First-principles data

1. Cd₅S₂Te₃ (I4̄m2): MACE-MPA-0 (machine-learned potential) (remark: without LO-TO splitting) highest optical phonon frequency at Γ 236 cm⁻¹